| formula | symmetry | system | method | remark | result |
|---|---|---|---|---|---|
| CdNa2Br4 | Cmmm | neutral Cd-on-Na antisite (Cd(Na)), supercell size: 28 atoms, reference: pure elements | HSE06 | doubtful: it includes the strain energy of another functional's geometry | defect formation energy 3.4 eV |
| h-W2N3 | - | S on the N site (S(N)) (3-fold site), site fraction 1/24 | r2SCAN | doubtful: it includes the strain energy of another functional's geometry | substitution energy -1.7 eV |
| Sn3Ge5Si4 | Pm | - | PET-OMat-S (machine-learned potential) | - | shear modulus (Hill average) 35.98 GPa; Young's modulus (Hill average) 88.97 GPa; Poisson's ratio (Hill average) 0.236; Vickers hardness (empirical estimate) 5.433 GPa |
| Sn3NbS8 | C2/m | - | r2SCAN | - | density of states within about 0.4 eV of the Fermi level 0.206 states/eV per atom |